Calculated properties

crystal & case & method & surface interlayer relaxation Δd$_{12}$/d$_0$ (negative for contraction) [%] \\
\hline
bare, step-free CsCl-type RuAl(111) surface with Ru as the terminating layer & 1×1 lateral periodicity & r²SCAN & -16.9 \\